{"compound": "ordered Cd0.5Zn0.5WO4", "space_group": "P2, No. 3", "method": "PBE", "formation energy from the elements [eV/atom]": -1.9}
{"compound": "fergusonite NbYO4", "space_group": "C2/c, No. 15", "method": "PBEsol", "remark": "doubtful: it includes the strain energy of another functional's geometry", "formation energy from the elements [eV/atom]": -3.3}